[r2SCAN meta-GGA] Mn2TiO7 in C2221: mean atomic volume = 11 Å^3/atom
[r2SCAN meta-GGA] In2B3 in C2/m: mean atomic volume = 16 Å^3/atom